Simulation summary

r2SCAN meta-GGA run on beta-Si3N4 (space group P63/m), Rh on Si's site, net spin 2 μB at charge -1 and 3 μB at charge -2 (remark: this method missed its lab check) finished: E(1-/2-) - E_VBM = 2.83 eV, E_CBM - E(1-/2-) = 2.16 eV
LAK + Landauer transport run on the bcc Mo(110) / 1 atomic plane of hcp Ru(0001) / bcc Mo(110) junction, listed from the bottom up, matched at 14:15:14 surface cells, strained by up to 1.8%, each crystal's close-packed rows turned from the last one's by 11° then 11° (remark: the same calculation in r2SCAN missed its lab check on sharp joins of pure metals; an idealized interface; a layer is distorted or partly rebuilt) finished: ASR (area-specific resistance) = 0.819 fΩ m², average electron reflection coefficient = 48.0 %, specific Landauer conductance (per unit area) = 0.5868 ×10¹⁵ S/m²
rev-vdW-DF2 run on otherwise H-passivated Si(001)-(2×1) surface, band of the umbrella of SiH3 bonded to Ge (one mode per cell) at the reacting site after the step SiH3Cl(g) → SiH3* + Cl* (at the two atoms of one dimer (bare Ge and bare Ge)), 2.4 nm² surface cell (remark: not checked against measurements; the product may have lower forms) finished: surface-normal component of the infrared intensity per cell = 120 km/mol
r2SCAN meta-GGA run on cubic Ir (iridium) (space group Fm-3m), unsupported (110) film with a thickness of 0.68 nm, made, 5-atomic-layer slab, ordered Cl adsorption on the top side at a coverage of 9.5 × 10¹⁴ atoms/cm² (remark: this method missed its lab check on elements' work functions; magnetic here, unlike the bulk, perhaps spuriously) finished: average work function of the top and bottom surfaces = 5.48 eV